Within LDA, the (010) intermetallic FeCoNi surface (Imm2) (slab thickness = 8.7 Å) is found to have an E_vac − E_F of 5.1 eV.
Within PBE, the (100) surface of scandium aluminum nitride Sc4AlN5 (C2/m) (slab thickness = 13.6 Å) is found to have an E_vac − E_F of 3.2 eV.
The (11-20) surface of TiTaC (P3m1) (6.1 Å film) was studied in optB88-vdW, where its E_vac − E_F equals 3.6 eV.
The (10-10) surface of hafnium titanium nitride Hf2TiN3 (P-3m1) (slab thickness = 8.1 Å) was studied in PBEsol, where its E_vac − E_F equals 4.1 eV.
The (10-10) surface of tantalum vanadium niobium nitride TaV2Nb3N6 (P-62m) (slab thickness = 4.3 Å) was studied in PBE, where its E_vac − E_F equals 3.8 eV.
the (10-10) intermetallic MoAl5 surface (P6_322) (slab thickness = 8.5 Å) was studied in r2SCAN, where its E_vac − E_F equals 4.1 eV.
the (11-20) CGe2Si surface (P3m1) (slab thickness = 7.1 Å) was studied in LDA, where its E_vac − E_F equals 4.5 eV.
Within r2SCAN, the (11-20) surface of tantalum niobium carbide TaNbC (P3m1) (slab thickness = 6.2 Å) is found to have an E_vac − E_F of 3.4 eV.
Within r2SCAN, a neutral Ga vacancy (site 3 of 4) in a sheet of Ga4In2S5Se (calculated in a cell of 36 atoms) is found to have an E_vac − E_F of 6.0 eV.
Within RPBE, an ultrathin sheet of lutetium telluride LuTe3 is found to have an E_vac − E_F of 4.6 eV.
The (110) surface of zirconium titanium silicide ZrTiSi4 (F222) (slab thickness = 4.3 Å) was studied in PBE, where its E_vac − E_F equals 3.6 eV.
the (010) CN4Ti5 surface (Immm) (slab thickness = 6.4 Å) was studied in PBE, where its E_vac − E_F equals 3.1 eV.
The (10-10) surface of palladium cobalt silicide PdCo2Si6 (P-3m1) (slab thickness = 6.5 Å) was studied in r2SCAN, where its E_vac − E_F equals 5.0 eV.
Within PBEsol, the (110) rock-salt NTi surface (slab thickness = 4.5 Å) is found to have an E_vac − E_F of 3.2 eV. Measurements on NTi (Fm-3m) find a work function of 4.7 eV.
A (001) slab of Cr (about 10 Å thick, with nickel in place of the outermost chromium) was studied in PBEsol (remark: doubtful), where its E_vac − E_F equals 4.8 eV.
Within vdW-DF-C09, the (110) surface of W5Mo2 (C2/m) (4.3 Å film) is found to have an E_vac − E_F of 4.2 eV.